Calculated properties

B2 NiAl (space group Pm-3m), Zn substituting for Al, 1 in 16 by GGA-PBEsol => density of states N(E) averaged over approximately E_F ± 0.4 eV 0.440 states/eV per atom
(001) monoclinic CoPt surface (space group P2/m, monoclinic), 6.5 Å thick layer by SevenNet-l3i5 (machine-learned potential) => surface energy 2.00 J m⁻²
CdHg2SeTe2 (space group P3m1), (11-20) surface, 9.2 Å film by HSE06 => EA 4.08 eV
α-NiS (space group P63/mmc), (11-20) surface, 3.4 Å film by LDA => surface energy 0.55 J m⁻²
hexagonal PdRuSi (space group P-62m, hexagonal) by vdW-DF-C09 => density of states N(E) averaged over approximately E_F ± 0.4 eV 0.811 states/eV per atom, DOS spin polarization near E_F -0.69 %, maximum atom-resolved spin moment 0.064 μB
1T-TiSe2 (space group P-3m1), sheet, 4 layers by PBE+D3(BJ) => cleavage energy E_cl 0.61 J m⁻²
Li2HfMoO6 (space group C2) by MACE-MPA-0 (machine-learned potential) => V/N 12.8 A^3/atom
cubic ordered K0.5Na0.5ZnF3 (space group Fm-3m, cubic) by GGA-PBEsol (remark: doubtful: it includes the strain energy of another functional's geometry) => ΔH_mix relative to KZnF3 (Pm-3m) and NaZnF3 (Pm-3m) 1.580 meV atom⁻¹
CdZnS2 (space group P3m1) by GGA-PBEsol => lattice parameter a 3.937 Å, cell length c 6.532 Å, density 4.581 g/cm³, mean NN distance 2.373 Å, min. internuclear distance 2.315 Å
monoclinic ordered In0.25Ga0.75P0.25As0.75 (space group Pm, monoclinic), point defect Te_As (next to 2 Ga and 2 In), on 1 of 12 sublattice sites by PBE+D3 (remark: doubtful: it includes the strain energy of another functional's geometry) => substitution energy E_sub 0.78 eV
(010) orthorhombic Cu2GeSe3 surface (space group Imm2, orthorhombic), 17.8 Å thick layer by LDA (remark: doubtful: it includes the strain energy of another functional's geometry) => surface energy 0.41 J m⁻²
rhombohedral Mg3SeO6 (space group R-3, rhombohedral) by MACE-MPA-0+D3(BJ) (machine-learned potential) => V/N 10.4 A^3/atom
SnS2 (space group Pa-3), (110) surface, 6.8 Å film by GGA-PBE => mean NN distance 2.411 Å, film thickness t from the outermost nuclear positions 6.909 Å, min. internuclear distance 2.033 Å
tetragonal ordered W0.5Mo0.5O3 (space group P4mm, tetragonal) by GGA-PBEsol => lattice parameter a 5.304 Å, cell length c 3.964 Å
RbAsF6 (space group R-3), (11-20) surface, 7.8 Å film by RPBE (remark: doubtful: it includes the strain energy of another functional's geometry) => surface energy 0.03 J m⁻²
monoclinic ZrSnGeSiO8 (space group Pm, monoclinic) by rigid-ion Morse (force field) => maximum zone-centre vibrational frequency of the computational cell 950.6 cm^-1
(001) tetragonal Hf2TiCN2 surface (space group I4/mmm, tetragonal), 6.9 Å thick layer by r2SCAN+SOC => surface energy 1.21 J m⁻²
(11-20) rhombohedral ordered Ga0.5Al0.5N surface (space group R3m, rhombohedral), 9.5 Å thick layer by HSE06@PBE => calculated energy band gap 3.19 eV
monoclinic ordered Ge1.5SnSi0.5N4 (space group Pm, monoclinic) by rev-vdW-DF2 (remark: doubtful: the cell and its end members may not have kept one structure) => ΔH_mix relative to Ge3Si3N8 (P-6) and Ge3Sn3N8 (P-6) 56.76 meV atom⁻¹
hexagonal Mg4AsBr3Cl2 (space group P-62m, hexagonal) by GGA-PBEsol => ΔH_f -1.35 eV atom⁻¹
trigonal ordered In0.5Ga0.5S0.5Se0.5 (space group P-3m1, trigonal) by HSEsol => calculated energy band gap 1.38 eV
rhombohedral Hf2CN (space group R-3m, rhombohedral), point defect N_i^{0}, 28-atom simulation cell by GGA-PBEsol => density of states N(E) averaged over approximately E_F ± 0.4 eV 0.208 states/eV per atom
vacancy-ordered double perovskite Cs2MoCl6, point defect V_Mo^{0}, 36-atom cell, μ_i = μ_i(pure element) by MACE-MPA-0 (machine-learned potential) => defect formation enthalpy ΔH_f 6.59 eV
tetragonal LiAgSnSb2 (space group P-4m2, tetragonal) by LDA => density of states N(E) averaged over approximately E_F ± 0.4 eV 0.224 states/eV per atom
hexagonal MoSSe (space group P-6m2, hexagonal), point defect Sb_Se (site 2 of 2), on 1 of 12 sublattice sites by r2SCAN+D3(BJ) => lattice parameter a 3.227 Å, cell length c 25.62 Å, avg. dopant–NN distance (3 neighbors) 2.785 Å, ΔV_atom/V_atom 0.773 %
TiPdSi2 (space group Pmn21), (100) surface, 9.8 Å film by GGA-PBEsol => surface energy 1.31 J m⁻²
C54 TiGe2 (space group Fddd), (010) surface, 6.4 Å film by GGA-PBEsol => surface energy 1.50 J m⁻²
monoclinic ZrVAs2Cl2 (space group Pm, monoclinic), isolated sheet, 2L by LDA => net spin moment 0.12 Bohr magnetons per atom
HfZr2S6 (space group P-3m1), Bi substituting for Hf, 1 in 4 by rev-vdW-DF2 (remark: doubtful) => total magnetization of the cell 0.285 μB, maximum atom-resolved spin moment 0.027 μB
NiMg (space group Pm-3m), Ag substituting for Ni, 1 in 16 by r2SCAN+rVV10 => density of states N(E) averaged over approximately E_F ± 0.4 eV 0.467 states/eV per atom
wurtzite ZnTe (space group P63mc, hexagonal) by GGA-PBEsol (remark: doubtful: it includes the strain energy of another functional's geometry) => ΔH_f -0.39 eV atom⁻¹; vs measured: ZnTe (F-43m): formation enthalpy -117.6 kJ/mol
trigonal MgAg (space group P3m1, trigonal) by GGA-PBEsol => lattice parameter a 3.014 Å, cell length c 28.09 Å